* CuBC4N4 (P-43m), -3% uniaxial strain along [001]: r2SCAN+D4 energy relative to the unstrained cell 0.500 meV/atom, uniaxial stress, positive in tension -0.332 GPa
* ScInSe2 (P63/mmc): HSE06 hybrid DFT (remark: without LO-TO splitting) highest zone-center phonon 302 cm-1
* Sr2TeI2 (P-3m1), -1% biaxial strain in the (0001) plane: HSE06+D3 calculated band gap 3.50 eV
* CoPS (cobalt phosphosulfide) (Pmn21): DFT (PBEsol) formation energy -0.72 eV/atom
* MgZnIn4O8 (R3m): PET-MAD-S 1.6 (machine-learned potential) bulk modulus 156 GPa
* CsK2ScP2O8 (P-3m1): r2SCAN meta-GGA lowest optical phonon at the zone centre (negative if imaginary) 54.32 cm⁻¹, mean electronic relative permittivity 2.847, long-wavelength refractive index (mean over directions) 1.687, birefringence (extraordinary less ordinary index) -0.037
* Zn4Cu4As3P (I4mm): HSE06 hybrid DFT volume 15.4 Å³/atom
* ZnAl2SnN4 (I-4): r2SCAN meta-GGA electron effective mass 0.23 m_e